With LDA, we obtain for SrMg4S2O3 (space group Cm) (remark: doubtful) a hole mass (harmonic mean over directions) of 0.926 m_e.